Calculated properties

## ZnCoP2O7 [P-1]
r2SCAN+U results
G: 52.7 GPa
tensile modulus: 130 GPa
Poisson coefficient: 0.23
ρ$_{calc}$: 4.16 g/cc
bulk modulus of elasticity: 67.3 GPa
A^U: 1.3

## hexagonal Nb$_{2}$V$_{3}$Ga [P6$_{3}$/mmc, No. 194]
r²SCAN results
Fermi-level DOS projected onto Nb 4d orbitals (per eV per Nb atom): 0.87
Fermi-level DOS projected onto V 3d orbitals (per eV per V atom): 1.25
Fermi-level DOS projected onto Ga 4s orbitals (per eV per Ga atom): 0.023
Fermi-level DOS projected onto Ga 4p orbitals (per eV per Ga atom): 0.21

## Ca2TiIr4Si3 [P-4m2]
r²SCAN results
shortest Ir–Si distance: 2.40 angstrom
shortest Ti–Ir distance: 2.50 angstrom
shortest Ca–Si distance: 3.13 angstrom

## tetragonal Tl$_{2}$VBr$_{5}$Cl [I4mm, No. 107]
r2SCAN+U+rVV10 results
average Bader charge of Tl: 0.75 e
average Bader charge of V: 1.78 e
average Bader charge of Br: -0.55 e
average Bader charge of Cl: -0.56 e

## monoclinic In$_{2}$NpBr$_{6}$ [P2$_{1}$/c, No. 14]
r2SCAN+U results
magnitude of the spin contribution to the neptunium magnetic moment in the presence of SOC: 2.85 μB
net μ$_{spin}$ (SOC): 2.88 μB per formula unit

## tetragonal NaCu$_{2}$AsS$_{4}$ [I-42m, No. 121]
r²SCAN results
shortest As–S distance: 2.21 angstrom
shortest Cu–S distance: 2.32 angstrom
shortest Na–S distance: 2.70 angstrom

## monoclinic ordered CaW$_{0.5}$Mo$_{0.5}$O$_{3}$ [C2/m, No. 12]
r2SCAN+U results
saturation magnetization: 0.19 T

## FrAgNpSe3 [Cmcm]
r2SCAN+rVV10 results
electric field gradient (EFG) V$_{zz}$ at francium nuclei: 15.8 ×10²¹ V/m²
η of the EFG at Fr: 0.19
electric field gradient (EFG) V$_{zz}$ at silver nuclei: -2.82 ×10²¹ V/m²
η of the EFG at Ag: 0.54

## monoclinic Ni$_{8}$B$_{2}$As [C2/m, No. 12]
r²SCAN results
electric field gradient (EFG) V$_{zz}$ at boron nuclei: -0.18 ×10²¹ V/m²
η of the EFG at B: 0.68
absolute value of eQV_zz/h at the boron nucleus: 0.173 MHz
position of the highest-frequency peak in the boron NQR spectrum: 0.093 MHz
electric field gradient (EFG) V$_{zz}$ at arsenic nuclei: 7.43 ×10²¹ V/m²
η of the EFG at As: 0.37

## trigonal KMgNiAtO$_{6}$ [P312, No. 149]
r2SCAN+U results
electric field gradient (EFG) V$_{zz}$ at potassium nuclei: -1.63 ×10²¹ V/m²
η of the EFG at K: 0.00
absolute value of eQV_zz/h at the potassium nucleus: 2.38 MHz
position of the highest-frequency peak in the potassium NQR spectrum: 1.19 MHz
electric field gradient (EFG) V$_{zz}$ at magnesium nuclei: 1.10 ×10²¹ V/m²
η of the EFG at Mg: 0.00

## orthorhombic YZr$_{2}$Zn$_{2}$ [Cmcm, No. 63]
r²SCAN results
formation energy from the elements: -0.23 eV/atom

## Pd3Bi [P63/mmc]
r²SCAN results
volume: 17.3 Å^3/atom

## tetragonal ordered Pt$_{3}$In$_{0.5}$Ga$_{0.5}$ [P4/mmm, No. 123]
r²SCAN results
unscreened free-carrier plasma energy ħω_p: 4.41 eV
smallest principal value of unscreened ħω_p: 4.23 eV
lowest plasmon frequency: 21.27 eV
solar absorptance at zero transmittance: 40 %
T$_{vis}$ of a 10 nm film: 10 %
hyperbolic bandwidth: 0.00 eV

## monoclinic Sr$_{2}$CaNpO$_{6}$ [P2$_{1}$/c, No. 14]
r2SCAN+U results
magnitude of the spin contribution to the neptunium magnetic moment in the presence of SOC: 0.97 μB
net μ$_{spin}$ (SOC): 0.95 μB per formula unit

## tetragonal La$_{2}$YP$_{3}$ [I4/mmm, No. 139]
r2SCAN+rVV10 results
unscreened plasma frequency: 0.65 eV
Fermi-surface rms average of v$_{F}$: 3.36 ×10⁵ m/s
ρλ: 428 ×10⁻¹⁶ Ω m²
lowest plasma frequency ω$_{p}$: 0.64 eV
maximum Drude plasma frequency: 0.66 eV
best-axis ρλ: 406 ×10⁻¹⁶ Ω m²

## trigonal Y$_{3}$RuIr$_{2}$ [P-3m1, No. 164]
r²SCAN results
bulk elastic modulus: 134 GPa

## tetragonal YSc$_{2}$Au$_{2}$ [P4/mbm, No. 127]
r²SCAN results
local magnetic moment on Y: 0.10 μB
local magnetic moment on Sc: 0.08 μB

## triclinic CsTlVS$_{3}$ [P-1, No. 2]
r2SCAN+rVV10 results
hole effective mass at 4° from the a axis: 1.9 m₀
hole eff. mass (9° from [1−1−1]): 5.0 m₀
hole eff. mass (18° from [01−1]): 21 m₀

## orthorhombic LaNiSi$_{2}$ [Cmcm, No. 63]
r²SCAN results
G: 71.0 GPa
tensile modulus: 177 GPa
Poisson coefficient: 0.24
ρ$_{calc}$: 5.85 g/cc
bulk modulus of elasticity: 114 GPa
A^U: 0.23

## tetragonal ordered Sn$_{0.5}$Si$_{0.5}$Se$_{2}$ [P-42c, No. 112]
r2SCAN+rVV10 results
bulk elastic modulus: 30 GPa

## monoclinic Pd$_{3}$Cu$_{5}$Au$_{3}$ [Cm, No. 8]
r²SCAN results
4d-projected electron count per Pd site in the occupied bands: 9.5
occupied Pd 4d band centre relative to E$_{F}$: -2.61 eV
3d-projected electron count per Cu site in the occupied bands: 9.8
occupied Cu 3d band centre relative to E$_{F}$: -2.38 eV
5d-projected electron count per Au site in the occupied bands: 9.7
occupied Au 5d band centre relative to E$_{F}$: -4.67 eV

## tetragonal ordered SrZr$_{0.5}$Ti$_{0.5}$O$_{3}$ [P4mm, No. 99]
r²SCAN results
m$_{h}$ (∥ ab): 1.4 m₀
hole effective mass along c: 5.3 m₀

## monoclinic C$_{16}$H$_{32}$N$_{2}$O$_{9}$ [C2, No. 5]
r2SCAN + spin-orbit coupling results
hole-band spin splitting: 0.00 meV
spin-splitting energy ΔE (CB): 0.00 meV

## tetragonal TaRhIr$_{2}$ [P4/mmm, No. 123]
r²SCAN results
⟨ε$_{2}$^inter⟩ (800–2500 nm): 26